Calculated properties

Compound & Space group & Functional & Result & experiment \\
\hline
ZrTaSiGe & No. 31 & PET-OMat-S (machine-learned potential) & shear modulus (Hill average) 35.18 GPa; Young's modulus (Hill average) 94.63 GPa & - \\
wurtzite InP & P63mc & PET-OMAD-S (machine-learned potential) & shear modulus (Hill average) 29.90 GPa; Young's modulus (Hill average) 77.55 GPa; energy relative to the zinc blende structure 3.19 meV/atom; Poisson's ratio (Hill average) 0.297; Vickers hardness (empirical estimate) 4.516 GPa; longitudinal speed of sound in a polycrystal 4.661 km/s & InP (F-43m): shear modulus = 33 GPa, Young's modulus = 89 GPa, Poisson's ratio = 0.36, microindentation hardness = 540 kgf/mm²; InP (zincblende, F-43m): longitudinal speed of sound = 5.13 km/s (300 K) \\
FeMn$_2$Ni & No. 10 & PET-OMat-S (machine-learned potential) & shear modulus (Hill average) 90.91 GPa; Young's modulus (Hill average) 211.8 GPa; Poisson's ratio (Hill average) 0.165; longitudinal speed of sound in a polycrystal 5.198 km/s; transverse speed of sound in a polycrystal 3.293 km/s; elastic Debye temperature 483.2 K & - \\
Pt2GeSi & P21/m & PET-OMat-S (machine-learned potential) & shear modulus (Hill average) 50.21 GPa; Young's modulus (Hill average) 135.9 GPa & - \\